1. AlGeO3(10-10) slab (P-31m), 8.4 Å film: vdW-DF E_vac − E_VBM 6.7 eV
2. ordered AuBr0.5I0.5 (P4_2cm), two-dimensional (2D) nanosheet, 2 layers: r²SCAN (remark: doubtful) E_vac − E_VBM 4.5 eV
3. ordered PbS0.25Se0.5Te0.25(001) slab (C2/m), 14.2 Å film: PBEsol E_vac − E_VBM 5.3 eV
4. Sb2SSeTe, neutral Se vacancy in a sheet, 20-atom cell: TASK (remark: doubtful) E_vac − E_VBM 4.7 eV
5. BrI2La, substitutional S impurity at the Br site in a sheet, 1 in 8: HSE06 E_vac − E_VBM 6.9 eV
6. MgTe4Y2(001) slab (C2/m), 13.1 Å film: HSE06 E_vac − E_VBM 5.0 eV
7. AlAs3GaIn(11-20) slab (P3m1), 4.1 Å film: MGGAC E_vac − E_VBM 6.0 eV
8. ordered Cd0.2Hg0.4Zn0.4Se(100) slab (I-4m2), 6.3 Å film: PBEsol E_vac − E_VBM 5.4 eV
9. As2BaLi2(100) slab (I4/mmm), 9.0 Å film: HSE06 E_vac − E_VBM 3.1 eV
10. InSe3Y(100) slab (P2_1/m), 13.9 Å film: r²SCAN E_vac − E_VBM 5.9 eV
11. Cu2S3Zr, neutral missing S atom (next to 2 Cu and 2 Zr) in a sheet, 36-atom cell: HISS (remark: doubtful) E_vac − E_VBM 6.1 eV
12. AgF4La(101) slab (P4/mmm), 6.6 Å film: HSE06 E_vac − E_VBM 7.6 eV
13. silicon disulfide(010) slab (Pna2_1), 11.6 Å film: PBEsol E_vac − E_VBM 6.6 eV
14. ordered MgBr0.5I1.5 (Pm), two-dimensional (2D) nanosheet, 1 layer: HSE06+D3 E_vac − E_VBM 7.0 eV
15. Li2CdGeS4 (Pmn21), (110) surface, 10.2 Å film: HSEsol E_vac − E_VBM 6.6 eV
16. ordered Mg0.25Cd0.75Se0.75Te0.25(11-20) slab (P3m1), 10.9 Å film: r²SCAN E_vac − E_VBM 5.7 eV
17. SnO2 (Pnma), (100) surface, 9.2 Å film: TASK E_vac − E_VBM 7.1 eV [experiment: SnO2 (P42/mnm): ionisation energy = 7.9 eV]
18. La2SbTe3(100) slab (P4/nmm), 8.8 Å film: LDA E_vac − E_VBM 4.8 eV
19. At3CsK2(10-10) slab (P-3m1), 13.5 Å film: HSE06 E_vac − E_VBM 5.0 eV
20. BeS3Zn2(010) slab (Imm2), 16.5 Å film: HSE06 E_vac − E_VBM 6.6 eV
21. Eu2IP(11-20) slab (R-3m), 4.3 Å film: HISS (remark: doubtful: this k-mesh is coarse for a metal) E_vac − E_VBM 3.9 eV
22. lead hexafluorozirconate, (110) thin film, about 9 Å thick, with H for the outermost F: HSE06 E_vac − E_VBM 6.8 eV
23. CsRbPdSe2 (Imm2), (100) surface, 7.6 Å film: HSE06 E_vac − E_VBM 2.9 eV
24. chalcopyrite silver gallium sulfide(110) slab (I-42d), 4.0 Å film: PBEsol E_vac − E_VBM 6.3 eV